DFT results

With DFT-r2SCAN, we obtain for Ga on Si's site near the interface of SiO2 on the polar faces of GaN (2.0 Å into the amorphous SiO2 from interface 2, the N face, (000-1), of GaN against SiO2, at a site bonded to 1 N + 3 O) (remark: one site in one model; shallow levels aren't counted) a lowest-energy charge state with the Fermi level at the GaN valence band edge of 0.00 e and a stable charge q at the GaN conduction-band edge Fermi level position of -1 e.

Calculations on C on Ga's site with added H near the interface of Al2O3 on GaN(0001) (3.3 Å into the GaN from its (0001) gallium-face interface with Al₂O₃ (interface 1)) with HISS (remark: one site in one model; shallow levels aren't counted; the passivant doesn't stay bonded at the defect; includes a wider rearrangement of the stack) yield a lowest-energy charge state with the Fermi level at the GaN valence band edge of 4 e and a stable charge q at the GaN conduction-band edge Fermi level position of 0.00 e.

Calculations on a Ga dangling bond (backed by three N) with added SH near the interface of HfO2 on GaN(0001) (0.7 Å into the GaN from its (0001) gallium-face interface with HfO₂ (interface 1)) with DFT-HSE06 (remark: one site in one model; shallow levels aren't counted; a lower structure may be missing; the passivant also bonds to other atoms; its depth differs with its charge) yield a lowest-energy charge state with the Fermi level at the GaN valence band edge of 2 e and a stable charge q at the GaN conduction-band edge Fermi level position of 0.00 e.